- C12H18F4O6 in P2_12_12: r²SCAN+rVV10 conduction-band effective mass 7.60 m₀
- Cu2BiLaO2Te2 in P4mm: DFT-HSE06 calculated minimum direct band gap 0.72 eV, calculated energy gap including spin-orbit interaction 0.20 eV, calculated direct band gap with SOC 0.28 eV
- GaRu2Ge in Fm-3m: DFT-r2SCAN compression modulus 232 GPa
- CoTaY in P4/nmm: DFT-r2SCAN electric field gradient V_zz at Y -1.66 ×10²¹ V/m², η_Q(Y) 0.00, electric field gradient V_zz at Ta 17.6 ×10²¹ V/m², η_Q(Ta) 0.00, abs(C_Q) for Ta 1352 MHz, highest-frequency Ta NQR line 290 MHz
- Ga2Sr5N4 in Cmce: DFT-r2SCAN number of 4s electrons per gallium atom in filled states 1.1, centroid of the occupied Ga 4s PDOS (E_F = 0) -6.22 eV, number of 4p electrons per gallium atom in filled states 1.6, centroid of the occupied Ga 4p PDOS (E_F = 0) -2.48 eV, number of 2p electrons per nitrogen atom in filled states 4.6, centroid of the occupied N 2p PDOS (E_F = 0) -2.21 eV
- CaAg2Au4Al in R-3m: DFT-r2SCAN ρλ product along the least favorable axis 22.6 ×10⁻¹⁶ Ω m²
- In4GaBi in P4/mmm: DFT-r2SCAN real relative permittivity (n² − k²) at 633 nm -34, dielectric loss factor ε″ at 633 nm wavelength 17
- Zr5Pb3Ge in P63/mcm: DFT-r2SCAN real relative permittivity (n² − k²) at 633 nm 5.9, dielectric loss factor ε″ at 633 nm wavelength 21
- Zn4(P2Se6)3 in C2/m: r²SCAN+rVV10 E_hull 9 meV per atom, cohesive energy E_c 3.01 eV per atom, D_calc 4.33 g/cm^3
- Au3Co2Zr3 in P-62m: DFT-r2SCAN abs(C_Q) for Co 76.1 MHz, highest-frequency Co NQR line 16.3 MHz
- GaCu3Sr4 in Pmm2: DFT-r2SCAN elastic modulus c11 51.9 GPa, elastic modulus c12 26.7 GPa, elastic modulus c13 23.4 GPa, elastic modulus c22 38.3 GPa, elastic modulus c23 24.2 GPa, elastic modulus c33 30.3 GPa
- Pa2RaS5 in I4/mcm: r²SCAN+rVV10 magnetic moment per atom 0.2 μ_B/atom
- Sc3ON2 in Immm: DFT-r2SCAN visible light transmission (VLT) through a 10 nm film 94 %, hyperbolic bandwidth 0.00 eV, average interband ε₂ between 800 and 2500 nm 1.4
- Cu5Pd4Ni in P4/mmm: DFT-r2SCAN mean Bader charge on nickel atoms 0.09 e, mean Bader charge on palladium atoms -0.27 e, mean Bader charge on copper atoms 0.20 e
- Ni4ZrSc2Ge4 in Immm: DFT-r2SCAN plasma frequency ω_p 2.70 eV, √⟨v_F²⟩ 2.68 ×10⁵ m/s, ρλ 20.6 ×10⁻¹⁶ Ω m², minimum plasma frequency 2.24 eV, maximum plasma energy ħω_p 3.17 eV, ρλ along the most favorable axis 17.8 ×10⁻¹⁶ Ω m²
- hexagonal Laves phase Re2Lu: DFT-r2SCAN density of states at the Fermi level 0.68 per eV per atom
- In3Mg5 in Fmmm: DFT-r2SCAN density of states at the Fermi level 0.35 per eV per atom
- ScCuNd2S5 in Cmc2_1: DFT-r2SCAN electric field gradient V_zz at Cu 4.74 ×10²¹ V/m², η_Q(Cu) 0.23, abs(C_Q) for Cu 25.2 MHz, highest-frequency Cu NQR line 12.7 MHz, electric field gradient V_zz at Sc -2.46 ×10²¹ V/m², η_Q(Sc) 0.48
- C12H9AuCl3N3 in P-1: DFT-HSE06 calculated energy gap 2.3 eV
- SnLa3O in C2/m: r²SCAN+rVV10 elastic modulus c46 -10.3 GPa
- Rh3Sc3Ge2Si in P-62m: DFT-r2SCAN mean Sc Bader volume 10.5 Å3, mean Rh Bader volume 19.8 Å3, mean Ge Bader volume 20.5 Å3, mean Si Bader volume 12.8 Å3
- Co3BaO6 in C2/m: r²SCAN+U compression modulus 119 GPa
- Sc4CTe2S in P2/m: DFT-r2SCAN G 62.7 GPa, Young's modulus 153 GPa, Poisson ratio (ν) 0.22, D_calc 4.99 g/cm^3, inverse volume compressibility 90.9 GPa, universal anisotropy 0.11
- Al6Ni5Mg in Cmmm: DFT-r2SCAN number of 3d electrons per nickel atom in filled states 9.0, centroid of the occupied Ni 3d PDOS (E_F = 0) -2.39 eV, number of 3p electrons per aluminum atom in filled states 2.5, centroid of the occupied Al 3p PDOS (E_F = 0) -4.39 eV
- AuScSnS3 in Cmcm: DFT-r2SCAN elastic modulus c44 17.6 GPa, elastic modulus c55 25.5 GPa, elastic modulus c66 31.9 GPa
- Ba3Ag2Al9 in Immm: DFT-r2SCAN heat of formation -0.2 eV per atom
- Zn2Ir3Si in Cmmm: DFT-r2SCAN ε″ (interband, 3 eV) 13, ε″ (interband, 5 eV) 7.4
- C6H6N2O in P2_1/c: r²SCAN+rVV10 number of 2p electrons per carbon atom in filled states 2.7, centre of gravity of the occupied C 2p states with respect to the top of the valence band -4.69 eV, number of 1s electrons per hydrogen atom in filled states 0.6, centre of gravity of the occupied H 1s states with respect to the top of the valence band -5.98 eV, number of 2p electrons per oxygen atom in filled states 4.7, centre of gravity of the occupied O 2p states with respect to the top of the valence band -2.31 eV
- Cs2Se3S2 in C2/m: r²SCAN+rVV10 lightness in the CIE L*a*b* color space 56, a* value -1, b* value -1, C*_ab 1
- RhMgGe in Pnma: DFT-r2SCAN electric field gradient V_zz at Ge 8.87 ×10²¹ V/m², η_Q(Ge) 0.21, abs(C_Q) for Ge 42.1 MHz, highest-frequency Ge NQR line 6.98 MHz
- PuK2F7 in C2/c: DFT-HSE06 calculated energy gap 3.2 eV
- SrCaMn2O6 in I-42m: r²SCAN+U electron density-of-states effective mass 2.5 m₀, effective conduction band density of states (300 K) 1e+20 per cm³, energy difference from the first conduction band to the next with the same spin 0.03 eV, hole effective mass m_h* 1.8 m₀, hole density-of-states effective mass 5.5 m₀, N_V (300 K) 3.3e+20 per cm³